Computed values

DFT-PBEsol predicts that Rb2ClBr (P4/mmm) has a volume of 37.7 Å3/atom.
SevenNet-0 (machine-learned potential) gives tetragonal NaBaAgGeSe$_4$ (I$\bar{4}$) a Hill shear modulus of 8.85 GPa, a modulus of elasticity (Hill average) of 24.08 GPa, an elastic stiffness coefficient c$_{11}$ of 48.22 GPa, an elastic stiffness coefficient c$_{12}$ of 27.00 GPa, an elastic stiffness coefficient c$_{13}$ of 20.20 GPa and an elastic stiffness coefficient c$_{33}$ of 34.50 GPa.
optB88-vdW gives monoclinic MgZnPb$_2$Br$_8$ (C2/m) a lowest ω$_{opt}$(Γ) (< 0 if imaginary) of 28.16 cm-1.
DFT-r2SCAN predicts that monoclinic In$_4$NP$_2$As (Cm) has a mean first-shell distance at the In site of 2.438 angstrom.